Calculated properties

baddeleyite (zirconia), As_Zr defect, M_tot = 0 μ_B at q = +1, M_tot = 1 μ_B at q = 0 by HISS + one-dimensional multiphonon theory with HSE06 coupling (remark: one charge is never the lowest (negative U); one vibration describes it poorly; the carrier changes its orbital on the way; from an extrapolated curve; other routes probably dominate; near or past the s-wave limit, so it only shows fast capture; such values missed their lab check badly, and real capture can be far faster) → direct multiphonon-emission cross section for conduction-band electron capture at 300 K, q = +1 1.9e-14 cm²
4H-SiC in P63mc, C on Si's site next to Mg on Si's site, on the hexagonal site of Si and the quasi-cubic site of Si, net spin 3 μB at charge +1 and 2 μB at charge 0 by DD-r²SCAN + one-dimensional multiphonon theory with HSE06 coupling (remark: the spin is unsure; the carrier changes its orbital on the way; such values missed their lab check badly, and real capture can be far faster) → direct multiphonon hole capture cross-section at 300 K, charge state 0 2.5e-15 cm²
zinc oxide, Mo_Zn defect, M_tot = 1 μ_B at q = +3, M_tot = 2 μ_B at q = +2 by HSE06 + one-dimensional multiphonon theory (remark: from an extrapolated curve; other routes probably dominate; such values missed their lab check badly, and real capture can be far faster) → direct multiphonon-emission cross section for conduction-band electron capture at 300 K, q = +3 1.6e-15 cm², direct multiphonon-emission cross section for conduction-band electron capture at 150 K, q = +3 2.5e-15 cm², direct multiphonon-emission cross section for conduction-band electron capture at 450 K, q = +3 1.3e-15 cm², nonradiative electron capture coefficient at 300 K, direct multiphonon emission, for a center initially in charge state +3 3.8e-08 cm³/s, Eσ for electron capture near 300 K, initial charge state q = +3 -0.01 eV
HZO in No. 7, Au_Hf defect, M_tot = 0 μ_B at q = -1, M_tot = 1 μ_B at q = -2 by HISS + one-dimensional multiphonon theory with HSE06 coupling (remark: such values missed their lab check badly, and real capture can be far faster) → direct multiphonon-emission cross section for conduction-band electron capture at 300 K, q = -1 1.8e-20 cm²
monoclinic hafnium oxide, H_i–Nb_Hf pair, total magnetic moment 1 μB for q = +1 and 0 μB for q = 0, metastable configuration at q = +1 by DD-r²SCAN + one-dimensional multiphonon theory with HSE06 coupling (remark: a lower electronic state was found; one vibration describes it poorly; near or past the s-wave limit, so it only shows fast capture; such values missed their lab check badly, and real capture can be far faster) → direct multiphonon-emission cross section for conduction-band electron capture at 300 K, q = +1 1.5e-12 cm²
gallium arsenide, V_As–Zn_Ga pair, M_tot = 0 μ_B at q = +2, M_tot = 1 μ_B at q = +1 by DD-r²SCAN + one-dimensional multiphonon theory with HSE06 coupling (remark: one charge is never the lowest (negative U); such values missed their lab check badly, and real capture can be far faster) → direct multiphonon hole capture cross-section at 300 K, charge state +1 5.7e-16 cm²
monoclinic gallium oxide, As_Ga defect, 6-fold O-coordinated Ga site, mean distance 2.00 Å, total magnetic moment 1 μB for q = +1 and 0 μB for q = 0, metastable configuration for q = +1 by r²SCAN + one-dimensional multiphonon theory with HSE06 coupling (remark: one charge is never the lowest (negative U); from an extrapolated curve; near or past the s-wave limit, so it only shows fast capture; such values missed their lab check badly, and real capture can be far faster) → direct multiphonon-emission cross section for conduction-band electron capture at 300 K, q = +1 9.6e-13 cm²
rutile titanium dioxide, Mo_Ti defect, M_tot = 1 μ_B at q = +1, M_tot = 2 μ_B at q = 0 by HSE06 + one-dimensional multiphonon theory (remark: depends on the cell's size; other routes probably dominate; such values missed their lab check badly, and real capture can be far faster) → direct multiphonon-emission cross section for conduction-band electron capture at 300 K, q = +1 6.9e-17 cm², direct multiphonon-emission cross section for conduction-band electron capture at 150 K, q = +1 1.1e-16 cm², direct multiphonon-emission cross section for conduction-band electron capture at 450 K, q = +1 4.9e-17 cm², nonradiative electron capture coefficient at 300 K, direct multiphonon emission, for a center initially in charge state +1 8.5e-10 cm³/s, Eσ for electron capture near 300 K, initial charge state q = +1 -0.02 eV